{"compound": "an O vacancy with added F near the interface of amorphous Al2O3 on amorphous SiO2", "system": "1.2 Å into the amorphous Al2O3 from interface 1", "method": "DFT (r2SCAN)", "remark": "one site in one model; a nearby site is lower; a lower state of another sort isn't counted; includes a wider rearrangement of the stack; a lower structure may be missing; not checked against measurements", "Eb (positive if bound) vs. interstitial F 5.1 Å into amorphous Al2O3, EF at the valence band maximum of amorphous Al2O3 [eV]": 1.47, "binding energy of F relative to interstitial F at 5.1 Å into the amorphous Al2O3, positive for bound, EF at the a-Al2O3 midgap [eV]": 1.78}